Crystal, Space group, Case, Theory, Remark, Result
Al7 Cd6 Ga1 Pt2 Sr4, I-42m, -, MS1, doubtful: it includes the strain energy of another functional's geometry, Sr2PtCd3Ga4–Sr2PtCd3Al4 mixing energy (P-4m2 endmembers as reference) -1.746 meV per atom
K2Na2SSe, P4mm, "neutral H interstitial, 24-atom cell", r²SCAN+D4, -, net spin magnetization integrated over the cell 1 μ_B; highest spin magnetic moment among all atomic sites 0.383 μ_B
Cu1 Ga3 Pd4 Y2, C222, "Ag substitutional on Pd (Ag(Pd)) (site 2 of 3), 1 in every 12 substituted", r2SCAN, -, substitution energy 1.29 eV
Al1 Au1, I4/mcm, "(101)-oriented surface, 10.5 Å thick layer", r2SCAN, -, "near-Fermi-level density of states (DOS, window half-width ≈ 0.2 eV) 0.328 states/eV per atom"
Co2 N1, -, "thin (100)-oriented layer, ca. 8 Å thick, outermost cobalt exchanged for copper", r2SCAN, -, "near-Fermi-level density of states (DOS, window half-width ≈ 0.2 eV) 0.831 states/eV per atom"
Hf2TaNb3N6, P3m1, "Pb substituting for Hf (site 1 of 2), 1 in 8", r2SCAN, doubtful, substitution energy 7.37 eV
Nb6 Ru7 Ta1, P-1, "Hf substitutional on Nb (Hf(Nb)) (8-fold site), 1 in every 12 substituted", r2SCAN, -, substitution energy -0.91 eV
Ag3 Mn1 S4, I-42m, -, HSE06, -, net spin moment 0.25 Bohr magnetons per atom